Computed values

We ran r²SCAN+rVV10 on ZrO<sub>2</sub> + 3.12 at.% Sr + 6.25 at.% Nb (cation basis), orthorhombic Pbca, antipolar (fully relaxed Zr<sub>29</sub>Nb<sub>2</sub>SrO<sub>64</sub> supercell, one special quasi-random structure) and found that its mean Nb charge state from Bader partitioning, positive for electron loss is 2.88 e, its mean Zr charge state from Bader partitioning, positive for electron loss is 2.69 e, its mean Sr charge state from Bader partitioning, positive for electron loss is 1.59 e and its mean O charge state from Bader partitioning, positive for electron loss is -1.33 e.